Calculated properties

Task: estimate the r2SCAN+rVV10//rev-vdW-DF2 result for NO/Ru(0001) (methylcyclopentadienyl precoverage 1.9 nm⁻²) (in-plane cell area 1.59 nm²) (remark: the same calculation in rev-vdW-DF2 missed its lab check on clean surfaces).
Answer: adsorption energy E_ads (negative = bound) -3.05 eV

Task: estimate the r2SCAN+rVV10//rev-vdW-DF2 result for CH₃(ads) on (Al,Sc)-terminated Al₃Sc(111) with Cl preadsorbed at 8.6 nm⁻² (in-plane cell area 1.16 nm²) (remark: the same calculation in rev-vdW-DF2 missed its lab check on clean surfaces).
Answer: adsorption energy E_ads (negative = bound) -1.92 eV and change in adsorbate binding energy from the clean surface (positive = weakened, negative = strengthened) 0.14 eV

Q: What does RPBE//rev-vdW-DF2 give for Rh(EtCp)(cod) adsorbed on Rh(111) precovered with 7.6 O per nm² (1.57 nm² cell, cod: 1,5-cyclooctadiene) (remark: the same calculation in rev-vdW-DF2 missed its lab check on clean surfaces; includes a transfer of charge that depends on the cell, and is probably overstated; the layer has a lower arrangement that the search missed; the search may have missed a lower arrangement of the layer)?
A: The adsorption energy E_ads (negative = bound) is 0.10 eV.

Task: estimate the rev-vdW-DF2 result for AlCl₃ adsorbed on the Al/Ni-terminated (110) surface of NiAl at an acetylacetonate precoverage of 2.4 nm⁻² (1.64 nm² cell, acac: acetylacetonate) (remark: this method missed its lab check on clean surfaces).
Answer: adsorption energy E_ads (negative = bound) -1.74 eV